r2SCAN predicts that a missing magnesium atom (v$_{\mathrm{Mg}}$) in rock-salt MgO (overall spin moment 1 μB when the defect charge is -1, 0 μB when it is -2) (remark: less sure for a partly filled level; from an extrapolated curve; such barriers missed their lab check, and real ones can be far lower) has a classical capture barrier from the configuration-coordinate curves (hole capture at charge -2) of 0.01 eV and a Marcus capture barrier (hole capture at charge -2) of 0.00 eV.